{"compound": "monoclinic ZrO2", "space_group": "P21/c", "system": "Pb on Zr's site, charge -1, spin 1/2, about C1 symmetry", "method": "PBEsol on HSE06 geometries", "remark": "this charge is never the stable one", "total net spin on oxygen atoms [electrons]": 0.64, "total net spin on lead atoms [electrons]": 0.28, "total net spin on zirconium atoms [electrons]": 0.07}
{"compound": "zircon (ZrSiO4)", "system": "phosphorus-on-silicon substitution complexed with an interstitial hydrogen atom, charge -1, spin 1/2, about C1 symmetry, nucleus: Si with 4 O at 1.62 to 1.63 Å, 3.01 Å from the atom with the most spin", "method": "r²SCAN on HSE06 geometries", "remark": "this charge is never the stable one; the isotropic part lacks core polarization", "isotropic ²⁹Si hyperfine parameter A_iso [MHz]": -0.88, "²⁹Si anisotropic HFCC A_aniso (A∥ = A_iso + 2A_aniso) [MHz]": -0.32}
{"compound": "4H-SiC", "space_group": "P63mc, #186", "system": "scandium-on-silicon substitution complexed with interstitial carbon, 4H polytype, charge -2, spin 1/2, on the quasi-cubic site of Si, about Cs symmetry, nucleus: Sc with 5 C at 2.09 to 2.17 Å, part of the defect, 2.09 Å from the atom with the most spin", "method": "DD-PBE0 on HSE06 geometries", "∫(ρ↑ − ρ↓) dV over the atom's Voronoi cell [electrons]": 0.128}
{"compound": "the aqueous cleavage of the In-O bond of InF2(H2O)-OIn(OH)2(H2O) (a cluster model of In2O3) by OH⁻", "system": "3 further explicit waters, etchant at 1 mol/L, hydrolysis", "method": "ωB97M-V/SMD//B3LYP-D4", "remark": "this method missed its lab check; the metal has fewer neighbors than in many solids, so may react far more easily than its film; the metal may hold too few waters; ωB97M-V's barriers on metals are below measured ones; forms with a further bridge, which can be much lower, were left out", "Gibbs energy of activation at 25 °C taken as the largest increase from the reactants or any preceding minimum [kJ/mol]": 31.7, "log10 of the reaction rate per bond in 1/s from the Eyring equation at 25 °C with 1 M etchant": 7.2}
{"compound": "hydroxylated α-cristobalite SiO2(101) (single silanols, 4.9 OH/nm²)", "system": "reaction O-Zr(NEtMe)2(OH)* + H2O → O-Zr(NEtMe)(OH)2* + HNEtMe (co-reactant's ligand exchange; following O-H* + Zr(NEtMe)4 → O-Zr(NEtMe)3* + HNEtMe and then O-Zr(NEtMe)3* + H2O → O-Zr(NEtMe)2(OH)* + HNEtMe; the grafted Zr is bonded to one O and one OH of the surface), 1.63 nm² cell", "method": "HSE06-D3(BJ)//r²SCAN+rVV10 with a ωB97M-V cluster correction", "remark": "not checked against measurements", "reactant Ead (negative for exothermic adsorption) [eV]": -0.81, "overall reaction energy ΔE (isolated reactants → isolated products) [eV]": -0.76, "E(adsorbed products before desorption) − E(separated reactants) [eV]": -1.63, "ΔE for desorption of the volatile product [eV]": 0.87}
{"compound": "Si dangling bond (backed by two N and one O) with Al in place of the Si near the interface of SiO2 on Si3N4", "system": "0.7 Å into the amorphous Si3N4 from interface 2", "method": "HISS", "remark": "one site in one model; includes a wider rearrangement of the stack; a hybrid's energy for a metal is a doubtful reference; not checked against measurements", "passivation reaction energy (negative if exothermic) exchanging atoms with fcc Al and Si (Fermi level at mid-gap of amorphous Si3N4) [eV]": -1.93}
{"compound": "the gas-phase abstraction Ti(CH3)2Cp2 + H → Ti(CH2)(CH3)Cp2 + H2", "method": "PBE0-D3(BJ)//ωB97X-D3(BJ)", "remark": "the same calculation in ωB97M-V missed its lab check on activation energies", "ΔH‡(298 K) relative to separated reactants on the doublet surface [kJ/mol]": 5.9}
{"compound": "B on Si's site with added H near the interface of pseudomorphic Si0.75Ge0.25 on Si(001)", "system": "0.7 Å into the Si0.75Ge0.25 from interface 1", "method": "HISS", "remark": "one site in one model; not checked against measurements", "energy gain upon attaching an isolated hydrogen atom with the electron chemical potential at the VBM of Si0.75Ge0.25 [eV]": 2.29, "H binding energy relative to the gas-phase atom (positive when bound, EF midway between the VBM and CBM of Si0.75Ge0.25) [eV]": 1.71, "binding energy with respect to free atomic hydrogen for a Fermi level at the Si0.75Ge0.25 conduction-band edge (positive means favourable) [eV]": 1.12}
{"compound": "Al(CH3)F on the Al-terminated (10-11) surface of Ni2Al3", "method": "r²SCAN+rVV10//rev-vdW-DF2", "remark": "the same calculation in rev-vdW-DF2 missed its lab check", "formation energy relative to Al(s), CH4(g), HF(g) and H2(g) [eV]": -1.97}
{"compound": "V_OH defect (one H inside an O vacancy) in amorphous SnO2", "system": "mean over sites, Fermi level at the conduction band minimum, against ½O2 and ½H2", "method": "r²SCAN", "remark": "a learned potential made the glass; not checked against measurements", "formation energy at charge +1 [eV]": 2.53}
{"compound": "AlN(10-10) with one OH on each top Al and one H on each top N, after 1.1 OH per nm² are replaced by Br", "system": "reaction OH(surface) + 1/2 Br2(g) → Br(surface) + 1/2 O2(g) + 1/2 H2(g), 0.93 nm² cell", "method": "HSE06//r²SCAN+rVV10", "remark": "not checked against measurements; the starting surface has a lower form", "mean differential reaction energy over the range from zero to this coverage [eV]": 1.92}
{"compound": "wurtzite GaN", "system": "niobium-on-gallium substitution, charge +1, 1 unpaired electron, no free-carrier scattering, 1e20 defects/cm³", "method": "r²SCAN + T-matrix and Boltzmann transport", "remark": "this method missed its lab check on dopants that give free carriers; the defect's scattering is probably a little low; leaves out scattering by the defect's spin or reorientation", "mean inverse phonon lifetime at 1 THz from defect-induced force-constant changes alone [ns⁻¹]": 0.39, "mean inverse phonon lifetime at 1.5 THz from defect-induced force-constant changes alone [ns⁻¹]": 2.7, "mean inverse phonon lifetime at 2 THz from defect-induced force-constant changes alone [ns⁻¹]": 18, "mean inverse phonon lifetime at 3 THz from defect-induced force-constant changes alone [ns⁻¹]": 90, "mean inverse phonon lifetime at 4 THz from defect-induced force-constant changes alone [ns⁻¹]": 52, "mean inverse phonon lifetime at 6 THz from defect-induced force-constant changes alone [ns⁻¹]": 33}
{"compound": "Al(CH3)2* + CuCl* → Al(CH3)2Cl* + Cu* step on the (101) facet of θ-phase CuAl2 with Al/Cu termination", "method": "rev-vdW-DF2", "remark": "this method missed its lab check; the saddle is only one stage's, and another may be higher; DFT didn't follow the whole path; the top lies below the separated reactants or products", "ETS − EIS, with the reactants adsorbed separately as the initial state [eV]": -0.06}
{"compound": "an O vacancy with added NH near the interface of amorphous SiO2 on amorphous InGaZnO4", "system": "3.3 Å into the amorphous InGaZnO4 from interface 1", "method": "HSE06", "remark": "one site in one model; includes a wider rearrangement of the stack; a lower structure may be missing; the passivant doesn't stay bonded at the defect; an unsure charge correction; its depth differs with its charge; not checked against measurements", "passivation energy E_pass with N2 and H2 molecules as atom reservoirs, negative for exothermic, at mid-gap EF of amorphous InGaZnO4 [eV]": 0.98, "energy change on passivating with NH3 and liberating H2 (negative if exothermic), EF at mid-gap of amorphous InGaZnO4 [eV]": 2.10}
{"compound": "NH2 adsorbed on bare Au(111)", "system": "coverage 0.86 per nm², intact", "method": "rev-vdW-DF2", "remark": "the real surface's reconstruction is left out", "shortest adsorbate–surface N–Au distance [angstrom]": 2.18}
{"compound": "amorphous oxide with a metal composition of In:Ga:Zn = 3:1:1", "system": "O atom (bonded to 1 In, 1 Ga and 1 Zn; 3.21 Å from the defect) at interstitial H (charge -1; as a hydroxyl; nearest metals In at 2.3 Å, Zn at 2.3 Å, Zn at 2.6 Å, In at 2.7 Å and In at 2.8 Å)", "method": "LAK on r²SCAN geometries", "remark": "such values missed their lab check; a learned potential made the glass; it may ionize in a larger cell; metals trap two of the electrons, and in HSE06 such forms are almost never as stable as charge +1", "C_Q(¹⁷O) [MHz]": 4.68}
{"compound": "amorphous oxide with a metal composition of In:Ga:Zn = 1:3:2", "system": "Ga atom (bonded to 4 O at 1.82 to 1.91 Å), defect-free, quenched sample 6", "method": "r²SCAN with semicore states", "remark": "such values missed their lab check; a learned potential made the glass", "⁷¹Ga quadrupole coupling C_Q (eQV_zz/h) [MHz]": 19.0}
{"compound": "Pd", "space_group": "Fm-3m, #225", "system": "interstitial fluorine atom, most stable site, F next to 4 Pd, F taken from F2 gas", "method": "PBEsol on rescaled r²SCAN geometries", "remark": "not checked against measurements; run without spin, though r2SCAN would give the crystal moments", "energy of solution ΔE_sol (ZPE not included) [eV]": 1.70, "heat of solution with the ZPE correction calculated in r2SCAN [eV]": 1.73}
{"compound": "Ga-Zn-O in the amorphous phase (Ga:Zn at. ratio 2:1)", "system": "O atom (bonded to 1 Ga and 2 Zn; 3.45 Å from the defect) at an O vacancy (charge +2; the missing O was bonded to 2 Ga and 1 Zn; nearest metals Zn at 2.6 Å, Zn at 3.0 Å, Ga at 3.1 Å, Ga at 3.2 Å and Ga at 3.6 Å)", "method": "LAK on r²SCAN geometries", "remark": "such values missed their lab check; a learned potential made the glass", "C_Q(¹⁷O) [MHz]": 4.48}
{"compound": "Al(CH3CH(CH2)CH3)3 adsorbed on Al/Sc-terminated Al3Sc(111) precovered with 2.0 (MeCp) per nm²", "system": "2.03 nm² cell", "method": "rev-vdW-DF2", "remark": "this method missed its lab check on clean surfaces; it binds differently on the clean surface", "weakening of adsorption relative to the clean surface (positive if weaker) [eV]": 0.23}
{"compound": "2H-MoS2 (P63/mmc) substitutionally doped with selenium to 3.7×10²⁰ cm⁻³ (1% of the sulfur sites)", "system": "bulk layered crystal, periodic array of neutral dopants, at the undoped r2SCAN+rVV10 lattice, no spin-orbit coupling", "method": "r²SCAN on r²SCAN+rVV10 geometries", "remark": "not checked against measurements", "change in VBM energy due to doping, with the host atom cores as reference [eV]": -0.001, "fraction of spectral weight preserved at the valence band edge [%]": 100, "Se share of the VB edge [%]": 0.3, "ΔE_CBM (doped minus undoped, host cores aligned) [eV]": -0.005, "Bloch character retained by the conduction band edge [%]": 100, "CBM weight on Se [%]": 0.4}
{"compound": "amorphous In-Ga-Zn oxide (In:Ga:Zn = 2:1:1)", "system": "O atom (bonded to 1 In, 1 Ga and 2 Zn; 3.56 Å from the defect) at an O vacancy holding one H (charge -1; as H on metal; the missing O was bonded to 1 In and 2 Ga; nearest metals Ga at 1.9 Å, Ga at 2.0 Å, In at 2.3 Å, In at 3.0 Å and Zn at 3.5 Å)", "method": "r²SCAN", "remark": "such values missed their lab check; a learned potential made the glass; it may ionize in a larger cell; metals trap two of the electrons, and in HSE06 such forms are almost never as stable as charge +1", "C_Q(¹⁷O) [MHz]": 2.71, "asymmetry parameter η of the electric field gradient tensor": 0.66}
{"compound": "argutite (GeO2)", "system": "iridium-on-germanium substitution, charge 0, spin 1/2, about D2h symmetry, nucleus: Ge with 6 O at 1.86 to 1.91 Å, 3.46 Å from the atom with the most spin, mean of 4 alike", "method": "HSE06", "remark": "the isotropic part lacks core polarization", "⁷³Ge isotropic HF parameter a [MHz]": 1.98, "⁷³Ge anisotropic hf coupling A_aniso (A∥ = A_iso + 2A_aniso) [MHz]": 0.03}
{"compound": "interstitial-type O defect near the boundary of non-crystalline Hf0.5Zr0.5O2 on non-crystalline SiO2", "system": "1.2 Å into the amorphous Hf0.5Zr0.5O2 from interface 1, bonded to 3 Zr at charge +1, bonded to 3 Zr at charge -2", "method": "HSE06", "remark": "one site in one model; the defect moves or rebonds away from this site; this method missed its lab check", "isotropic O-17 hyperfine coupling constant of the atom with the largest spin density, charge state +1 [MHz]": -47.7}